Computed values

1. Zr3TiAs4(11-20) surface (P3m1, no. 156), 7.5 Å thin film: DFT (LDA) (remark: doubtful: it includes the strain energy of another functional's geometry) surface energy γ 1.67 J m-2
2. TiPt4Se5Te5 (P3m1, no. 156), phosphorus dopant on a tellurium site (site 2 of 5), doped with 20% phosphorus: rVV10 lattice parameter a 3.892 angstrom, lattice constant c 26.96 angstrom, average of the 3 shortest interatomic distances from the doping site 2.472 angstrom, change in cell volume per atom -4.392 %
3. Ba2CuO3 (Immm, no. 71): DFT (LDA) near-Fermi-level density of states (DOS, window half-width ≈ 0.2 eV) 0.119 states/eV per atom
4. Sc5Ge3 (Fmmm), neutral Ge vacancy (9-fold site), 32-atom cell: DFT-r2SCAN mean outward relaxation of the nearest neighbours around the defect -0.005 angstrom, greatest distance moved by any host atom 0.061 angstrom
5. SrIn2I4(100) surface (C2/m, no. 12), 12.2 Å thin film: PBEsol+D3(BJ) ionization potential 5.74 eV
6. SrCaSi(110) surface (F-43m, no. 216), 7.8 Å thin film: vdW-DF-C09 (remark: doubtful: it includes the strain energy of another functional's geometry) surface energy γ 0.88 J m-2
7. Cu5Ge (R32, no. 155), zinc dopant on a germanium site, 1-in-4 replacement: DFT-PBEsol near-Fermi-level density of states (DOS, window half-width ≈ 0.4 eV) 0.286 states/eV per atom
8. Ti4GaN2 (Cmcm, no. 63), germanium dopant on a gallium site, 1-in-6 replacement: DFT-r2SCAN near-Fermi-level density of states (DOS, window half-width ≈ 0.4 eV) 0.451 states/eV per atom
9. WSTe, neutral vacancy on the tungsten sublattice (12-fold site) in a sheet, 36-site supercell: DFT-PBEsol E_vac − E_CBM 4.56 eV
10. NiSeO3 (Pnma, no. 62): optPBE-vdW (remark: not the ground state) largest local spin magnetic moment μ_spin 1.590 μ_B [measured: ordered moment 2.11 μB (perovskite, for Ni, 2.3 K, neutron powder diffraction)]
11. Sr2Na4Se3S (Cm, no. 8): DFT-r2SCAN hole eff. mass (directional harmonic avg.) 0.801 m_0, mixing energy relative to SrNa2S2 and SrNa2Se2 in the P-3m1 structure 4.143 meV per atom
12. CaNiRuGe2 (I-4m2, no. 119): MACE-MPA-0 (machine-learned potential) shear modulus (VRH average) 42.31 GPa, polycrystalline Young's modulus (Hill) 109.7 GPa, C11 141.3 GPa, C12 50.93 GPa, C13 73.58 GPa, C33 133.1 GPa
13. Ge10Sn3SiC2 (Cm): DFT-r2SCAN formation enthalpy 0.35 eV/atom
14. Ti2NbSi6 (C222, no. 21): r2SCAN+D3(BJ) calculated E_g 0.00 eV
15. Y4Al2O(100) surface (I4/mmm, no. 139), 4.5 Å thin film: DFT-PBEsol surface energy γ 1.13 J m-2
16. Pd3Al (I4/mcm, no. 140), neutral carbon at an interstitial site, supercell size: 32 atoms, chemical potential limit: Al-rich: DFT-HSE06 (remark: doubtful: it includes the strain energy of another functional's geometry) formation enthalpy 1.18 eV
17. PbGe2Br6, neutral vacancy on the bromine sublattice (next to 2 Ge and 1 Pb) in a sheet, 27-site supercell: DFT-PBEsol calculated maximum bandgap in the neighbourhood of the Fermi energy 1.446 eV, calculated energy gap between occupied and unoccupied states 0.000 eV
18. RuPt (R-3m, no. 166): DFT-r2SCAN lattice parameter a 2.715 angstrom, lattice constant c 27.14 angstrom, ρ_calc 17.03 g/cm^3, average nearest-neighbor distance ⟨d_NN⟩ 2.641 angstrom, minimum distance between any two atoms 2.566 angstrom
19. MnPd3PtZn3 (Pmmm, no. 47): DFT-PBEsol magnetization M 0.56 μB/atom
20. CaGe2O5 (P-1, no. 2): WC calculated maximum bandgap in the neighbourhood of the Fermi energy 2.632 eV, calculated energy gap between occupied and unoccupied states 2.632 eV
21. beta-GaS, manganese dopant on a gallium site, 1-in-16 replacement: r2SCAN+rVV10 calculated maximum bandgap in the neighbourhood of the Fermi energy 0.999 eV, calculated energy gap between occupied and unoccupied states 0.289 eV [measured: undoped GaS (P63/mmc): band gap 2.4 eV (approximate)]
22. VNb4O12 (P1, no. 1), molybdenum dopant on a niobium site (site 2 of 4), 1-in-8 replacement: DFT-PBEsol ΔE_sub 2.97 eV
23. La2Rh5B4 (Fmmm, no. 69), gold dopant on a rhodium site (site 1 of 3), 1-in-15 replacement: MACE-MPA-0 (machine-learned potential) ΔE_sub 1.76 eV
24. Ni2AuCuN (P4/mmm, no. 123): SevenNet-0 (machine-learned potential) cell volume per atom 11.6 Å^3/atom
25. Hf2PdNiSi4 (Pm, no. 6), germanium dopant on a silicon site (site 4 of 4), 1-in-16 replacement: DFT-HSE06 ΔE_sub 0.07 eV
26. W2SeTe3 (P21/m, no. 11), 2D sheet, 1-layer: DFT-HSE06 (remark: doubtful) ionization potential 5.23 eV
27. Ta3V7Ge6 (P-62m, no. 189), indium dopant on a germanium site (next to 2 Ge, 2 Ta and 7 V), 1-in-12 replacement: DFT-HSE06 ΔE_sub 2.04 eV
28. AuZn4Ga(110) surface (P4/mmm, no. 123), 7.3 Å thin film: mTASK (remark: doubtful) E_vac − E_F 4.02 eV
29. KAgRuCl6 (P312, no. 149): MACE-MPA-0 (machine-learned potential) formation enthalpy -0.96 eV/atom
30. Ti8N3O2(110) surface (C2/m, no. 12), 5.0 Å thin film: DFT (LDA) E_vac − E_F 3.11 eV
31. MnNi3(100) surface (I4/mmm, no. 139), 3.5 Å thin film: MEAM (force field) (remark: not the ground state) surface energy γ 1.89 J m-2
32. BaTi5O11 (P21/c, no. 14), neutral vacancy on the oxygen sublattice (site 11 of 11), 68-site supercell: DD-PBE0 calculated maximum bandgap in the neighbourhood of the Fermi energy 2.753 eV, calculated energy gap between occupied and unoccupied states 1.381 eV